Computed values

A neutral Mo vacancy in V6MoFe (space group P4/mmm) (32-atom cell, from the pure elements) was studied in MACE-MPA-0 (machine-learned potential), where its formation enthalpy equals 3.27 eV.
Within HSE06 hybrid DFT, a neutral chromium vacancy in cubic Cr4SnSe8 (space group F-43m) (26-atom cell, from the pure elements) (remark: doubtful: it includes the strain energy of another functional's geometry) is found to have a formation enthalpy of 4.08 eV.
A neutral carbon interstitial defect in monoclinic Ca2AgGa5 (space group P21/m) (32-atom cell, from the pure elements) was studied in PET-OMat-S (machine-learned potential), where its formation enthalpy equals 2.66 eV.
Within r2SCAN meta-GGA, a neutral aluminum antisite on the indium site in orthorhombic Sc2InAlN4 (space group Cmmm) (48-atom cell, from the pure elements) is found to have a formation enthalpy of -2.35 eV.
Within PET-OMat-S (machine-learned potential), a neutral P-on-Ga antisite (site 3 of 3) in In3Ga3P2As4 (space group P3m1) (48-atom cell, from the pure elements) is found to have a formation enthalpy of 1.90 eV.
Within DFT-LDA, a neutral native chlorine interstitial in cubic PbCl2 (space group Fm-3m) (24-atom cell, Pb-rich) (remark: doubtful: the cell, or its vacuum, may be too small for this result) is found to have a formation enthalpy of 2.39 eV.
Within HSE06 hybrid DFT, a neutral tantalum vacancy (site 1 of 2) in trigonal TaWC (space group P-3m1) (48-atom cell, from the pure elements) (remark: doubtful: it includes the strain energy of another functional's geometry) is found to have a formation enthalpy of 5.14 eV.
Within HSE06 hybrid DFT, a neutral Ga-on-Sb antisite (site 1 of 2) in Ga2PSb (space group P1) (32-atom cell, from the pure elements) (remark: doubtful: it includes the strain energy of another functional's geometry) is found to have a formation enthalpy of 1.64 eV.
Within SevenNet-l3i5 (machine-learned potential), a neutral lead vacancy (site 1 of 3) in trigonal Pb3TiSn2O9 (space group P3m1) (30-atom cell, from the pure elements) is found to have a formation enthalpy of 3.92 eV.
Within r2SCAN meta-GGA, a neutral ruthenium antisite on the copper site in tetragonal Hf3RuCu2 (space group P4/mmm) (24-atom cell, from the pure elements) is found to have a formation enthalpy of -1.65 eV.
A neutral scandium vacancy in monoclinic ScTaO4 (space group P2/m) (24-atom cell, from the pure elements) was studied in DFT-LDA (remark: doubtful: it includes the strain energy of another functional's geometry), where its formation enthalpy equals 14.06 eV.
Within HSE06 hybrid DFT, a neutral nitrogen vacancy (site 1 of 3) in hexagonal ZrNb2N3 (space group P-6m2) (48-atom cell, from the pure elements) (remark: doubtful: it includes the strain energy of another functional's geometry) is found to have a formation enthalpy of 3.29 eV.